DFT results

Within rVV10, Sb incorporated on the W sublattice (site 3 of 3) in TaW3S4Se4 (Pm, monoclinic) (1/6 substitution) is found to have a density of states N(E) averaged over approximately E_F ± 0.4 eV of 0.417 states/eV per atom.
Within BEEF-vdW, TaNb4Si3 (I4/mcm, tetragonal) is found to have a density of states N(E) averaged over approximately E_F ± 0.4 eV of 0.563 states/eV per atom.